DFT results

Calculations on CsInBr$_{3}$ (Imm2) (-4.5% isotropic strain within the (001) plane) with DFT-HSE06 yield a calculated lowest direct band-gap energy E$_{dir}$ of 3.563 eV.
With SevenNet-l3i5 (machine-learned potential), we obtain for Ta$_{4}$Ni$_{3}$ (P6/mmm) an atomic volume of 14.8 Å³ per atom.